## TiCoNi2Si2 (Pmc21), neutral missing Co atom, 24-site supercell
r2SCAN results
N(E) within ~0.4 eV of E_F: 0.677 states/eV per atom